According to HSE06 on r2SCAN geometries, B on an interstitial site at the 90° Lomer dislocation in silicon (Fd3̄m) (Burgers vector 1/2⟨110⟩, line along ⟨110⟩, glide plane (001), core structure: 5/7 ring, one defect per 15.4 Å of line) (remark: the same calculation in r2SCAN missed its lab check; the crystal between the cell's cores is strongly sheared) has a segregation energy to the dislocation with E_F at VBM + 0.23 eV, sign chosen so that positive means attraction of 1.12 eV and a segregation energy to the dislocation with E_F at VBM + 0.93 eV, sign chosen so that positive means attraction of 2.29 eV.

At the r2SCAN meta-GGA level, the Si vacancy at the Si-core 30° Shockley partial in the basal plane of silicon carbide (P6₃mc) (4H polytype, Burgers vector 1/3⟨1-100⟩, line along ⟨11-20⟩, glide plane (0001), core structure: glide set, with its core atoms paired along the line, one defect per 12.3 Å of line) (remark: this method missed its lab check in Si; a neighbour fills the vacancy at the core or in the bulk) shows a binding energy to the dislocation in charge state +1 (positive = attractive) of 2.25 eV, a binding energy to the dislocation in charge state +2 (positive = attractive) of 2.04 eV, a binding energy to the dislocation in charge state 0 (positive = attractive) of 2.88 eV, a binding energy to the dislocation in charge state -1 (positive = attractive) of 2.68 eV and a binding energy to the dislocation in charge state -2 (positive = attractive) of 2.70 eV.

At the HSE06 on r2SCAN geometries level, substitutional Sn on the Ga site at a pure-edge threading dislocation (b = a) in gallium nitride (P6₃mc) (Burgers vector 1/3⟨11-20⟩, line along [0001], glide plane (1-100), core structure: 5/7 ring, one defect per 10.4 Å of line) (remark: the same calculation in r2SCAN missed its lab check in Si) shows a binding energy to the dislocation in charge state +1 (positive = attractive) of 0.56 eV.

According to HSE06 on r2SCAN geometries, interstitial fluorine atom at a 90° Shockley partial dislocation in germanium (Fd3̄m) (Burgers vector 1/6⟨112⟩, line along ⟨110⟩, glide plane (111), core structure: glide set, with the double-period reconstruction, one defect per 16.1 Å of line) (remark: the same calculation in r2SCAN missed its lab check in Si; an electronic state is unsure) has a segregation energy to the dislocation with E_F at VBM + 0.04 eV, sign chosen so that positive means attraction of 0.83 eV and a segregation energy to the dislocation with E_F at VBM + 0.61 eV, sign chosen so that positive means attraction of 0.63 eV.

At the r2SCAN meta-GGA level, carbon on the gallium site at the undissociated screw dislocation in gallium arsenide (F4̄3m) (Burgers vector 1/2⟨110⟩, line along ⟨110⟩, core structure: glide set, reconstructed with a double period, one defect per 16.0 Å of line) (remark: this method missed its lab check in Si) shows a binding energy to the dislocation in charge state +1 (positive = attractive) of 1.10 eV and a binding energy to the dislocation in charge state -1 (positive = attractive) of 2.10 eV.

At the GGA-PBEsol level, He on an interstitial site at the 90° (edge) 1/2⟨111⟩ dislocation in tungsten (Im3̄m) (1/2⟨111⟩(110) slip system, dislocation line along ⟨112⟩, one defect every 7.7 Å along the dislocation) (remark: the same calculation in r2SCAN missed its lab check) shows a segregation energy to the dislocation, sign chosen so that positive means attraction of 3.02 eV.

At the r2SCAN on PBEsol geometries level, In_Cu at the 1/2⟨110⟩ edge dislocation in copper (Fm3̄m) (1/2⟨110⟩(111) slip system, dislocation line along ⟨112⟩, one defect every 8.7 Å along the dislocation) (remark: this method missed its lab check) shows a segregation energy to the dislocation, sign chosen so that positive means attraction of 0.44 eV.

At the RPBE on PBEsol geometries level, substitutional Ag (Mo site) at the 1/2⟨111⟩ dislocation of screw character in molybdenum (Im3̄m) (dislocation with b = 1/2⟨111⟩ lying along ⟨111⟩, defect–image distance 8.1 Å along the line) (remark: the same calculation in r2SCAN missed its lab check in other metals) shows a segregation energy to the dislocation, sign chosen so that positive means attraction of 0.86 eV.

According to r2SCAN on PBEsol geometries, Zr on Ru's site at the prismatic ⟨a⟩ edge dislocation in Ru (P63/mmc) (Burgers vector 1/3⟨11-20⟩, line along [0001], glide plane (1-100), one defect per 8.5 Å of line) (remark: this method missed its lab check in other metals) has a segregation energy to the dislocation, sign chosen so that positive means attraction of 2.40 eV.

At the RPBE on PBEsol geometries level, substitutional Fe on the Ir site at the 1/2⟨110⟩ 60° dislocation in iridium (Fm3̄m) (1/2⟨110⟩(111) slip system, dislocation line along ⟨110⟩, one defect every 8.1 Å along the dislocation) (remark: the same calculation in r2SCAN missed its lab check in other metals) shows a segregation energy to the dislocation, sign chosen so that positive means attraction of 0.37 eV.